First-principles data

[DFT (LDA)] Li2TiI6 (R-3): lowest Γ-point phonon frequency excluding acoustic modes (imaginary reported as negative) = 51.99 cm⁻¹
[PET-OMat-S (machine-learned potential)] Ga4Pb (I4/m), on the lattice of Al4Pb: lowest Γ-point phonon frequency excluding acoustic modes (imaginary reported as negative) = 49.73 cm⁻¹
[DFT-PBEsol] SrAs2Sc2O7 (R32): lowest Γ-point phonon frequency excluding acoustic modes (imaginary reported as negative) = 41.40 cm⁻¹, direction-averaged optical dielectric constant = 3.330, n∞ (orientational average) = 1.825, ne − no = -0.094
[SOGGA] ordered In0.5Al0.5P0.5Sb0.5 (R3m), +2.4% uniaxial strain along [1-100] (remark: doubtful: differences from other cells or methods may come from unequal k-meshes, smearings or other settings): lowest Γ-point phonon frequency excluding acoustic modes (imaginary reported as negative) = 26.61 cm⁻¹